When bis(ethylcyclopentadienyl)ruthenium adsorbed on a full inhibitor layer of aniline (bound by aniline + OH* → C6H6N* + H2O; 4.5 per nm²), less one molecule per cell, on a-Al2O3 with a surface OH coverage of 7.2 per nm² (simulation cell cross-section 1.11 nm²) is calculated with optB88-vdW//r2SCAN+rVV10 (remark: not checked against measurements; crowded by its periodic images; one patch of a glass that a learned potential made; the slab has a lower form), the adsorption energy for molecular (undissociated) adsorption, negative if favourable is -0.96 eV.
When the reaction CH2NH(a) → CHNH(a) + H(a) on IrSi(011), Si termination, b < a < c axis convention is calculated with RPBE//rev-vdW-DF2, the transition-state energy relative to the adsorbed reactant is 0.46 eV and the transition-state energy referenced to the vapor-phase reactant is -0.50 eV.
We ran optB88-vdW//rev-vdW-DF2 on the reaction CCHCHCHCHC* → 2 CHCHC* on Ru(10-15) (remark: not checked against measurements) and found that its ΔE of reaction with adsorbates at infinite separation is -0.11 eV.
We ran HSE06 on r2SCAN geometries on an interstitial Bi in organosilicate glass (SiCOH) with a methyl-to-Si ratio of 1 (defect charge +2, E_F at mid-gap, mean over cells (lowest-energy site in each)) (remark: not checked against measurements; the glass is a bond-switching model) and found that its incorporation energy relative to an isolated Bi atom is 3.12 eV.